{"formula": "ordered TeBr0.5Cl0.5", "sg": "C2/m, #12", "xc": "r2SCAN+rVV10 shifted to the HSE06 gap", "refractive index n for 589 nm light polarised almost normal to the a–b plane": 3.34, "refractive index at 589 nm for light polarized at 9° to a": 4.38, "refractive index for 589 nm light polarised parallel to the b-axis": 4.83}
{"formula": "Ba5PdP", "sg": "P2_1/m, #11", "xc": "r2SCAN+rVV10", "slope of ln(magnetic moment) vs. ln(volume)": 0.02, "bulk modulus (K) [GPa]": 12.2}
{"formula": "Nb2PtCu", "sg": "P4/mmm", "xc": "r²SCAN", "ΔE_f [eV per atom]": -0.3}
{"formula": "La2SeS2", "sg": "P-3m1, #164", "xc": "r2SCAN+rVV10", "C11 [GPa]": 98.8, "C12 [GPa]": 59.3, "C13 [GPa]": 47.3, "C33 [GPa]": 69.6, "C44 [GPa]": 38.5, "C14 [GPa]": 9.7}
{"formula": "Sc2CrRu3", "sg": "P6_3/mmc, #194", "xc": "r²SCAN", "average Bader volume per Sc atom [Å3]": 10.8, "average Bader volume per Cr atom [Å3]": 13.0, "average Bader volume per Ru atom [Å3]": 20.5}
{"formula": "RbAcMo2O7", "sg": "P4/mmm, #123", "xc": "r2SCAN+U", "electron mass m* in the basal (ab) plane [m_e]": 2.0, "electron mass parallel to the c-axis [m_e]": 5.4}
{"formula": "YAg2Zn2", "sg": "I4/mmm, #139", "xc": "r²SCAN", "ħω_p [eV]": 6.14, "Fermi velocity v_F (rms) [×10⁵ m/s]": 7.59, "bulk resistivity × electron mean free path [×10⁻¹⁶ Ω m²]": 10.3, "minimum unscreened plasma frequency [eV]": 6.07, "highest plasma frequency ω_p in any direction [eV]": 6.18, "ρλ product along the best axis [×10⁻¹⁶ Ω m²]": 9.89}
{"formula": "Mg3Ga2Br8", "sg": "C2/m, #12", "xc": "r2SCAN+rVV10 shifted to the HSE06 gap", "direct absorption onset at α = 1 μm⁻¹ [eV]": 4.12, "calculated optical absorption onset relative to E_g [eV]": 0.09, "direct absorption onset at α = 10 μm⁻¹ [eV]": 4.59, "α_direct at λ = 589 nm [per μm]": 0.00, "photovoltaic efficiency limit of a 0.5 μm film from direct optical transitions [%]": 0.0}
{"formula": "Sr2DyBiO6", "sg": "R-3", "xc": "r2SCAN shifted to the HSE06 gap", "ordinary index n_o at 589 nm (E ⊥ c)": 2.04, "refractive index along the c axis at 589 nm": 2.01}
{"formula": "LaTiAsO", "sg": "P4/nmm, #129", "xc": "r²SCAN", "Fermi-level DOS projected onto La 5d orbitals (per eV per La atom)": 0.18, "Fermi-level DOS projected onto La 4f orbitals (per eV per La atom)": 0.051, "Fermi-level DOS projected onto Ti 3d orbitals (per eV per Ti atom)": 1.60, "Fermi-level DOS projected onto As 4s orbitals (per eV per As atom)": 0.005, "Fermi-level DOS projected onto As 4p orbitals (per eV per As atom)": 0.17, "Fermi-level DOS projected onto O 2p orbitals (per eV per O atom)": 0.035}
{"formula": "Y2RhIn3", "sg": "Pmm2, #25", "xc": "r²SCAN", "average Bader volume per Y atom [Å3]": 17.0, "average Bader volume per Rh atom [Å3]": 25.9, "average Bader volume per In atom [Å3]": 27.8}
{"formula": "usovite-type Ba2CaCuFe2F14", "xc": "r2SCAN+U", "electron occupation of the 5p subshell per barium atom": 6.0, "centroid of the occupied Ba 5p PDOS (E_VBM = 0) [eV]": -9.52, "electron occupation of the 3d subshell per copper atom": 9.1, "centroid of the occupied Cu 3d PDOS (E_VBM = 0) [eV]": -2.47, "electron occupation of the 3d subshell per iron atom": 5.5, "centroid of the occupied Fe 3d PDOS (E_VBM = 0) [eV]": -5.46}